Simulation summary

We ran r2SCAN on an O atom (bonded to 1 Ga and 2 Zn; 3.08 Å from the defect) at an O vacancy holding two H (charge 0; as two H on metals; the missing O was bonded to 1 In, 1 Ga and 1 Zn; nearest metals Zn at 2.6 Å, In at 2.6 Å, Ga at 2.7 Å, Zn at 2.9 Å and Zn at 3.2 Å) in amorphous InGaZnO<sub>4</sub> with a low mass density of 5.53 g cm⁻³ (remark: such values missed their lab check; a learned potential made the glass) and found that its quadrupole coupling C_Q of ¹⁷O is 4.40 MHz and its field-gradient asymmetry η is 0.21.
We ran RPBE + transition-state theory with a kT/h prefactor on an unsaturated bond on a Si atom bonded to three other Si atoms, close to the interface of Al<sub>2</sub>O<sub>3</sub> on Si(001) (0.9 Å into the Si from interface 1, the upper (001) face of Si against Al2O3, total charge 0, reaction: Si• + NH3 → Si-NH2 + H) (remark: one path at one site in one model; the bonds that change differ from those named; the released atom ends up bonded, not free; not checked against measurements) and found that its log10 of the zero-point-corrected forward rate per second (at 125 °C) is -5.8 and its log10 of the zero-point-corrected forward rate per second (at 400 °C) is 2.1.
We ran harmonic transition-state theory on RPBE//rev-vdW-DF2 on the reaction RhHCl2* + H* → RhCl2* + H2* on the Al/Rh-terminated RhAl(110) surface and found that its log10 of the forward rate constant in s⁻¹ (200 °C, per site at unit coverages) is 6.3, its log10 of the forward rate constant in s⁻¹ (300 °C, per site at unit coverages) is 7.5, its log10 of the forward rate constant in s⁻¹ (400 °C, per site at unit coverages) is 8.4 and its log10 of the backward rate constant in s⁻¹ (300 °C, per site at unit coverages) is 8.1.
We ran r2SCAN+rVV10 on ClF<sub>3</sub> on hydroxylated monoclinic HfO<sub>2</sub>(-111) with 2.3 terminal and 2.3 bridging OH per nm² (undissociated, 0.76 molecules/nm²) (remark: not checked against measurements; partly dissociated, with a bond stretched by over 18%; at best metastable, as a reacted form is lower in r2SCAN+rVV10) and found that its adsorption energy (negative if bound) is -2.11 eV.
We ran r2SCAN ΔSCF on r2SCAN+rVV10 geometries on a surface Mo atom (bonded to H, O and 10 Mo; 1.1 Å below the adsorbate-free surface's top heavy atom; one of 2 alike) beside intact adsorbed trisilylamine on Mo(110), with half a layer of O in threefold hollows (2×1) (coverage 0.89 per nm²) (remark: its lab check passed, but had no case like this; at best metastable, as a reacted form is lower) and found that its core-level Mo 3d5/2 binding energy (from the Fermi level, calibrated to one measured line) is 228.02 eV, its core-level Mo 3d5/2 binding-energy shift (relative to the substrate's own line) is 0.12 eV, its initial-state part of the Mo 3d5/2 shift (relative to the substrate's own line) is 0.26 eV and its final-state (screening) part of the Mo 3d5/2 shift (relative to the substrate's own line) is -0.14 eV.
We ran scalar-relativistic r2SCAN on an isolated neutral Ge–Ag atom pair (lowest-energy state found, with respect to the isolated atoms) (remark: not checked against measurements) and found that its interaction energy (1.3 Å apart) is 39.90 eV, its interaction energy (1.4 Å apart) is 24.64 eV, its interaction energy (1.5 Å apart) is 15.02 eV, its interaction energy (1.6 Å apart) is 8.721 eV, its interaction energy (1.8 Å apart) is 2.062 eV and its interaction energy (2 Å apart) is -0.652 eV.
We ran r2SCAN on r2SCAN+rVV10 geometries on a C atom (bonded to 3 H and Si; one of 2 alike) of intact adsorbed SiMe2(NMe2)2 on adsorbate-free Ru (0001) facet (at a coverage of 0.99/nm²) and found that its Bader charge of C (ground state) is -0.80 e and its range of the initial-state C 1s shifts over the like atoms (highest less lowest) is 0.08 eV.
When the reaction O-H* + Mo(PhEt)2 → O-Mo(PhEt)(PhEt·H)* (Mo(PhEt)2 = bis(ethylbenzene)molybdenum) at a full inhibitor layer of trimethoxy(propyl)silane (bound by Si(nPr)(OMe)3 + H* → SiC5H13O2* + CH4O; 2.8 per nm²), less one molecule per cell, on amorphous SiO<sub>2</sub> surface with an OH density of 4.1 nm⁻² (surface cell area 1.45 nm², p = 10 Pa) is calculated with transition-state theory on HSE06-D3(BJ)//r2SCAN+rVV10 (remark: not checked against measurements; an unconfirmed saddle; one patch of a glass that a learned potential made; the slab has a lower form; with estimated vibrations), the Arrhenius activation energy of the reaction from the adsorbed state (250 °C) is 1.86 eV, the log10 of the rate constant of the reaction from the adsorbed state in s⁻¹ (250 °C) is -5.2 and the log10 of the forward rate per site in s⁻¹, ignoring the reverse reaction (250 °C) is -11.7.
We ran RPBE ΔSCF on r2SCAN+rVV10 geometries on a C atom (in C5MoO5; bonded to O and Mo; one of 2 alike) of reacted Mo(CO)6 (split into C5MoO5 (on Al and Ru) and CO (on Al and Ru)) on bare RuAl(110) (coverage 1.00 per nm²) (remark: not checked against measurements; other products may be lower) and found that its core-level C 1s binding-energy shift (relative to C bonded to O and Mo in gaseous hexacarbonylmolybdenum, after adding the adsorbate-free surface's work function) is -2.92 eV.
We ran r2SCAN on one additional C atom incorporated in an amorphous TiSi matrix (in one cell, at the highest saddle of the easiest endless path, with nearby atoms Si 1.80, Ti 1.99, Ti 2.12, Ti 2.15 Å away) (remark: a learned potential made the glass) and found that its imaginary vibrational frequency of C in the fixed host (lowest of three modes) is 274 cm⁻¹, its vibrational frequency of C in the fixed host (middle of three modes) is 507 cm⁻¹ and its vibrational frequency of C in the fixed host (highest of three modes) is 844 cm⁻¹.
We ran r2SCAN + T-matrix and Boltzmann transport on Sb on Al's site in zinc-blende AlP (F-43m) (charge +2, no free-carrier scattering) (remark: this method missed its lab check on dopants that give free carriers; the defect's scattering is probably a little low) and found that its lattice thermal conductivity at 300 K (1e17 defects/cm³) is 105 W/(m K), its lattice thermal conductivity at 300 K (1e18 defects/cm³) is 102 W/(m K), its lattice thermal conductivity at 300 K (1e19 defects/cm³) is 83.4 W/(m K), its lattice thermal conductivity at 300 K (1e20 defects/cm³) is 42.6 W/(m K) and its lattice thermal conductivity at 300 K (1e21 defects/cm³) is 13.8 W/(m K).
When Rh(PF<sub>3</sub>) adsorbed on Rh(111) with a precoverage of 3.0 PF<sub>3</sub> nm⁻² (slab cell with a surface area of 1.01 nm²) is calculated with RPBE//rev-vdW-DF2 (remark: the same calculation in rev-vdW-DF2 missed its lab check on clean surfaces), the formation energy (against Rh(s), HF(g), PH3(g) and H2(g)) is -0.68 eV.
We ran r2SCAN-D4//ωB97X-D3(BJ) on the electron-attachment-induced fragmentation of vapor-phase BH(PH<sub>3</sub>) into B(PH<sub>3</sub>)⁻ and neutral H (remark: not checked against measurements) and found that its thermochemical threshold energy at 0 K is 3.18 eV.
When La-Ta co-doped m-Hf<sub>0.5</sub>Zr<sub>0.5</sub>O<sub>2</sub> (P21/c), 3.12 cat% La and 3.12 cat% Ta (fully relaxed Hf<sub>15</sub>Zr<sub>15</sub>LaTaO<sub>64</sub> supercell, one special quasi-random structure) is calculated with HSE06, the mean static permittivity (at fixed strain) is 18.9, the lowest principal static permittivity (at fixed strain) is 15.8, the middle principal static permittivity (at fixed strain) is 19.4 and the highest principal static permittivity (at fixed strain) is 21.4.
We ran r2SCAN on an O atom (bonded to 1 In, 1 Ga and 1 Zn; 3.19 Å from the defect) at an O vacancy holding one H (charge +1; as H on metal; the missing O was bonded to 1 In, 2 Ga and 1 Zn; nearest metals Ga at 1.8 Å, Ga at 2.1 Å, In at 2.2 Å, Zn at 2.4 Å and Zn at 3.6 Å) in amorphous indium gallium zinc oxide with an atomic ratio of In:Ga:Zn = 1:2:1 (remark: not checked against measurements; a learned potential made the glass; without the cell's charged background, about 0.2 eV higher per unit of positive charge; with the core hole its sign may differ) and found that its initial-state O 1s binding-energy shift (relative to its element's mean in the defect-free film) is -0.23 eV and its initial-state O 1s binding-energy shift (relative to the same atom without the defect) is 0.26 eV.
We ran rev-vdW-DF2 on SiCl<sub>3</sub>I on Si-terminated HfSi(210) (b < c < a setting) (remark: an adsorbate has partly split) and found that its shortest bond from adsorbate Si to surface Si is 2.47 Å, its shortest bond from adsorbate Cl to surface Hf is 2.52 Å, its shortest bond from adsorbate I to surface Hf is 2.83 Å, its longest Cl-Si bond length within the adsorbate is 2.38 Å and its Si-I bond length within the adsorbate is 2.96 Å.
We ran r2SCAN on tetragonal (P42/nmc) Hf0.5Zr0.5O2 with In on 3.12% of the cation sites and Ta on 3.12% of the cation sites (stress-free, one quasi-random Hf15Zr15InTaO64 cell) (remark: not checked against measurements; the cell is held, and may deform if free) and found that its mean optical permittivity is 4.91.
We ran HSE06 on r2SCAN geometries on an interstitial Al in OSG (SiCOH) (a quarter of bridging linkages CH<sub>2</sub>) (charge q = +1, average of all cells) (remark: not checked against measurements; the glass is a bond-switching model; an electronic state is unsure) and found that its barrier to migrate 10 Å from its lowest site is 3.44 eV.
When rutile TiO2 with 2 Er for Ti and 1 O vacancy in 16 formula units (lowest arrangement found, stress-free, space group P1, the ideal rutile cell's axes a ≤ b) is calculated with PBEsol on r2SCAN+rVV10 geometries (remark: this method missed its lab check; the rutile cell can't hold a distortion that may lower it), the optical permittivity along a is 6.27, the optical permittivity along b is 6.21 and the optical permittivity along c is 7.16.
We ran one-shot HSE06 on r2SCAN+rVV10 orbitals and geometries on a free-standing (110) film of 8 cation layers cut from polar orthorhombic (Pca21) ZrO2 (polar axis c, with 1 × (O replaced by 2 F) on each face per 37 Å² cell) (remark: not checked against measurements; the k-mesh can miss a band edge) and found that its electron affinity (from the bulk band edge, mean of both faces) is 3.35 eV.
We ran B2GP-PLYP-D3(BJ)//ωB97X-D3(BJ) on gaseous ReI5⁺ (quartet, rearranged, cation of: rhenium pentaiodide) (remark: the doublet is spin-contaminated, so the true gap may differ much; a ground state's spin is unsure) and found that its electronic energy of the doublet relative to the quartet is 0.01 eV.
We ran RPBE//r2SCAN+rVV10 on the etch step (*Si)SiBr3 + HBr(g) → *SiH + SiBr4(g) (HBr breaking the last Si-Si back bond; once the site has reacted with 2 HBr) on Si(100)-(2×1), with one H on each dimer atom (1.18 nm² cell) (remark: r2SCAN+rVV10 missed its lab check on barriers; a lower path may exist) and found that its activation barrier (from the adsorbed state) is 2.09 eV, its transition-state energy (relative to the separated reactants) is 2.17 eV and its overall barrier (largest rise from any state to a later one, desorption included) is 2.17 eV.
When carbon trapped by the nickel vacancy in Ni<sub>3</sub>Al (Pm-3m) (C at a site neighboring 5 Ni) is calculated with r2SCAN (remark: run without spin, though r2SCAN would give the crystal moments), the shortest C-Ni distance is 1.82 Å and the distance of C from the nearest ideal Ni site (a vacated one) is 1.67 Å.
When an O atom (bonded to 2 In and 2 Zn; 2.88 Å from the defect) at an O vacancy (charge 0; the missing O was bonded to 1 In and 3 Zn; nearest metals Zn at 1.6 Å, Zn at 1.8 Å, In at 1.9 Å, Zn at 3.1 Å and Zn at 3.2 Å) in amorphous indium zinc oxide with an atomic In:Zn ratio of 1:3 is calculated with r2SCAN (remark: not checked against measurements; a learned potential made the glass; it may ionize in a larger cell; with the core hole its sign may differ), the initial-state O 1s binding-energy shift (relative to its element's mean in the defect-free film) is -0.09 eV and the initial-state O 1s binding-energy shift (relative to the same atom without the defect) is -0.03 eV.